First-principles data

DFT (r2SCAN) run on gallium zinc oxide (amorphous, 1 Ga per 1 Zn), Ga atom (bonded to 4 O; 3.63 Å from the defect) at interstitial H (charge -1; as H on metal; nearest metals Zn at 1.6 Å, Zn at 1.9 Å, Ga at 2.2 Å, Ga at 3.0 Å and Ga at 3.1 Å) (remark: not checked against measurements; a learned potential made the glass; usually not the lowest form at this charge; without the cell's charged background, about 0.2 eV higher per unit of positive charge; with the core hole its sign may differ) finished: initial-state Ga 1s binding-energy shift (relative to its element's mean in the defect-free film) = 0.04 eV, initial-state Ga 1s binding-energy shift (relative to the same atom without the defect) = -0.03 eV
DFT (r2SCAN) run on indium zinc oxide (amorphous, 1 In per 5 Zn), O atom (bonded to 1 In and 3 Zn; 3.32 Å from the defect) at an O vacancy (charge 0; the missing O was bonded to 4 Zn; nearest metals Zn at 1.5 Å, Zn at 1.8 Å, Zn at 2.0 Å, Zn at 2.4 Å and Zn at 3.2 Å) (remark: not checked against measurements; a learned potential made the glass; with the core hole its sign may differ) finished: initial-state O 1s binding-energy shift (relative to its element's mean in the defect-free film) = 0.65 eV, initial-state O 1s binding-energy shift (relative to the same atom without the defect) = 0.01 eV
r²SCAN-D4//ωB97X-D3(BJ) run on gas-phase dissociative electron attachment e⁻ + PH2(OiPr) → PH2⁻ + OiPr (remark: not checked against measurements) finished: thermochemical threshold energy at 0 K = 1.98 eV
PBE0-D3(BJ) run on gaseous TaO(OMe)3 finished: dipole moment = 1.30 D, HOMO energy = -8.19 eV, calculated HOMO-LUMO gap = 7.88 eV, zero-point energy = 337.1 kJ/mol, standard entropy at 298 K = 466 J/(mol K), harmonic wavenumber of the strongest infrared band = 1165 cm-1